{"formula": "Mg3Sc9O2", "sg": "No. 164", "case": "point defect Ni_Mg (site 1 of 2), on 1 of 6 sublattice sites", "xc": "r²SCAN", "lattice constant a [Å]": 6.357, "lattice constant c [Å]": 7.755, "mean distance from the doped site to its 12 nearest neighbours [Å]": 3.097, "change in volume per atom [%]": -2.341}
{"formula": "Pd5CuGa6", "sg": "No. 12", "case": "point defect Cu_Pd⁰ (site 3 of 3), 36-atom host supercell", "xc": "r²SCAN", "mean outward shift of the defect site's first shell of neighbours [Å]": -0.026, "largest shift of a host atom [Å]": 0.131}
{"formula": "InSb2O4Br", "sg": "P4/mmm", "case": "Se substituting for Br, 1 in 4", "xc": "HSE", "calculated widest gap near the Fermi level [eV]": 0.824, "calculated gap between filled and empty levels [eV]": 0.000, "net spin moment of the cell [μB]": 1, "largest spin moment on one atom [μB]": 0.399}
{"formula": "TaMoS2Se2", "sg": "No. 10", "case": "2D sheet, 2L", "xc": "r²SCAN", "density of states within about 0.2 eV of the Fermi level [states/eV per atom]": 0.482}
{"formula": "Mg2Sc2Pt3", "sg": "No. 166", "case": "point defect Pt_Sc⁰, 49-atom cell, chemical potentials of the pure elements", "xc": "r²SCAN", "defect formation energy [eV]": 1.8}
{"formula": "CoPTe (100)", "sg": "No. 14", "case": "11.5-Å-thick slab", "xc": "GGA-PBEsol", "surface energy [J/m2]": 0.4}
{"formula": "SrAl2TiO6", "sg": "C2/c", "case": "(100) surface, 7.8 Å film", "xc": "AM05", "electron affinity [eV]": 2.2}
{"formula": "Ba2TaO4", "sg": "I4/mmm", "case": "(001) surface, 6.6 Å film", "xc": "MGGAC", "density of states within about 0.2 eV of the Fermi level [states/eV per atom]": 0.274}
{"formula": "Sc5ZrP6", "sg": "No. 12", "case": "point defect Sc_P⁰ (site 2 of 2), 36-atom host supercell", "xc": "r2SCAN+SOC", "density of states within about 0.4 eV of the Fermi level [states/eV per atom]": 0.345}
{"formula": "TaW3S2Se6", "sg": "P-6m2", "xc": "SCAN+rVV10", "density of states within about 0.4 eV of the Fermi level [states/eV per atom]": 0.170}
{"formula": "CaYZn4", "sg": "Immm", "case": "(100) surface, 6.6 Å film", "xc": "LDA", "remark": "doubtful: it includes the strain energy of another functional's geometry", "surface energy [J/m2]": 1.3}
{"formula": "Na3Sr3La3OF17", "sg": "No. 1", "xc": "HISS", "calculated gap between filled and empty levels [eV]": 5.240, "largest spin moment on one atom [μB]": 0.914}
{"formula": "TmBi2O4Cl", "sg": "No. 123", "case": "point defect V_Bi⁰, 32-atom host supercell", "xc": "r²SCAN", "density of states within about 0.4 eV of the Fermi level [states/eV per atom]": 0.391, "spin polarisation near the Fermi level [%]": -55.01, "net spin moment of the cell [μB]": 10.96, "largest spin moment on one atom [μB]": 2.142}
{"formula": "Cu2HgGeSe2Te2", "sg": "No. 5", "case": "point defect Cd_Hg, on 1 of 4 sublattice sites", "xc": "WC", "density of states within about 0.4 eV of the Fermi level [states/eV per atom]": 0.170}
{"formula": "La4GeAsS2", "sg": "P2/m", "case": "neutral S vacancy (site 2 of 2), 32-atom cell", "xc": "GGA-PBEsol", "density of states within about 0.4 eV of the Fermi level [states/eV per atom]": 0.423}
{"formula": "Ba2SrAg12", "sg": "No. 69", "xc": "GGA-PBEsol", "volume [Å³/atom]": 23}
{"formula": "BaGeAs2 (110)", "sg": "No. 122", "case": "15.8-Å-thick slab", "xc": "LDA", "remark": "doubtful: it includes the strain energy of another functional's geometry", "surface energy [J/m2]": 0.5}
{"formula": "Rb2CdSnCl6", "sg": "No. 148", "xc": "HSE", "volume [Å³/atom]": 31}
{"formula": "MgIn7La4Pt2Li2", "sg": "No. 1", "xc": "HSE", "calculated band gap [eV]": 0.0}
{"formula": "HfZrFe2Cu", "sg": "Cc", "xc": "PET-OMat-S (machine-learned potential)", "energy of formation [eV/atom]": -0.1}
{"formula": "KRhTe2", "sg": "R-3m", "case": "Pb substituting for Rh, 1 in 7", "xc": "r²SCAN", "lattice constant a [Å]": 4.154, "lattice constant c [Å]": 23.60, "mean distance from the doped site to its 6 nearest neighbours [Å]": 3.094, "change in volume per atom [%]": 4.319}
{"formula": "Sc2Cu2In (100)", "sg": "No. 127", "case": "14.3-Å-thick slab", "xc": "SCAN+rVV10", "work function [eV]": 3.5}
{"formula": "HfPdCuIn", "sg": "F-43m", "case": "(110) surface, 6.8 Å film", "xc": "TM", "density of states within about 0.2 eV of the Fermi level [states/eV per atom]": 0.760}
{"formula": "Sr2MnCu3Ge4", "sg": "C222", "case": "Y substituting for Sr, 1 in 6", "xc": "r²SCAN", "remark": "doubtful", "net spin moment of the cell [μB]": 10.5}
{"formula": "Sc4AgCu", "sg": "No. 123", "case": "point defect Au_Cu, on 1 of 4 sublattice sites", "xc": "r²SCAN", "remark": "doubtful", "density of states within about 0.4 eV of the Fermi level [states/eV per atom]": 0.830, "net spin moment of the cell [μB]": 12.39}
{"formula": "LaAg3Al2", "sg": "P6/mmm", "case": "In substituting for Al, 1 in 12", "xc": "r²SCAN", "substitution energy [eV]": 0.2}
{"formula": "BaZn3Al4", "sg": "No. 123", "case": "point defect Pb_Al, on 1 of 16 sublattice sites", "xc": "OFR2", "density of states within about 0.4 eV of the Fermi level [states/eV per atom]": 0.337}
{"formula": "Cs3TeO4F", "sg": "No. 215", "xc": "HSE", "calculated widest gap near the Fermi level [eV]": 5.059, "calculated gap between filled and empty levels [eV]": 5.059}
{"formula": "Sc2Co3Ga", "sg": "R-3m", "case": "neutral O interstitial, 24-atom cell", "xc": "GGA-PBEsol", "density of states within about 0.4 eV of the Fermi level [states/eV per atom]": 1.082, "spin polarisation near the Fermi level [%]": -15.40, "net spin moment of the cell [μB]": 2.898, "largest spin moment on one atom [μB]": 0.767}
{"formula": "Ca2CuO2Cl2", "sg": "I4/mmm", "case": "(100) surface, 7.6 Å film", "xc": "HSEsol", "work function [eV]": 5.4}
{"formula": "Pb2SeO4F2", "sg": "C2/c", "case": "P substituting for O (site 1 of 2), 1 in 16", "xc": "r2SCAN-L", "remark": "doubtful", "calculated widest gap near the Fermi level [eV]": 1.410}
{"formula": "Cu2HgSnSe3Te", "sg": "No. 8", "xc": "r²SCAN", "lattice constant a [Å]": 8.441, "lattice constant b [Å]": 8.427, "lattice constant c [Å]": 7.187}